First-principles data

hybrid DFT (HSE06) gives SiGe in Amm2 a calculated direct gap Eg,dir of 1.138 eV.